Calculated properties

Q: What does r²SCAN give for the (130) twin interface in C54-phase TiSi2 (cell axes named in order of increasing length, a, b, c) (remark: not checked against measurements)?
A: The GB energy is 0.715 J/m2 and the excess volume per unit area is -0.06 Å.

Task: estimate the r²SCAN result for layered hexagonal GaN doped with 16.7 cat% B, held flat (εxx = εyy = +3% referred to the wurtzite phase's (0001) plane, one SQS realization, Ga40B8N48) (remark: not checked against measurements).
Answer: lattice constant a 3.169 Å and lattice parameter c 5.080 Å

Task: estimate the r²SCAN result for an In atom (bonded to 6 O; 2.57 Å from the defect) at an O vacancy holding two H (charge +2; as one H on metal and a hydroxyl; the missing O was bonded to 4 In and 1 Zn; nearest metals Zn at 2.0 Å, In at 2.3 Å, In at 2.6 Å, In at 2.7 Å and In at 2.8 Å) in amorphous oxide of In and Zn in the atomic ratio 5:1 (remark: not checked against measurements; a learned potential made the glass; without the cell's charged background, about 0.2 eV higher per unit of positive charge; with the core hole its sign may differ).
Answer: In 1s binding energy shift in the initial-state approximation, relative to the In mean in the pristine film -0.41 eV and initial-state In 1s core-level binding energy shift relative to the same atom in the defect-free structure 0.21 eV

Q: What does ωB97M-V//ωB97X-D3(BJ) give for the gas-phase dissociation ZrCl(NMe2) → Zr(NMe2) + Cl (remark: not checked against measurements; a ground state's spin is unsure)?
A: The bond dissociation energy D_0 is 5.17 eV.